magnetoplumbite-type PbAl12O19: calculated and measured properties

### Density
| source | value | notes |
|---|---|---|
| r2SCAN meta-GGA | 4.68 g/cm³ | calculated |
| lab | 4590 kg/m³, or 4.59 g/cm³ | - |